formula & case & method & remark & intensity-weighted mean harmonic frequency [1/cm] \\
\hline
α-cristobalite SiO2(101) surface with 4.9 single silanol groups per nm² & band of the bend of OH bonded to Hf and Si (mixed with the Si-O stretch of OH bonded to Si; bend of OH bonded to Si; the higher in wavenumber of 2 such; 2 modes per cell) at the reacting site before the step Hf-O-H* + HfCl4 → Hf-O-HfCl3* + HCl (earlier: HfCl4 binds at O-H and loses Cl as HCl, then H2O replaces the grafted group's Cl with OH, releasing HCl (three times)), cell area 1.6 nm² & PBEsol & such values missed their lab check in r2SCAN+rVV10 & 973 \\